| formula | space group | theory | net magnetic moment μ [μB/atom] |
|---|---|---|---|
| tetragonal MgNiO2 | P4/mmm, No. 123 | BLYP | 0.43 |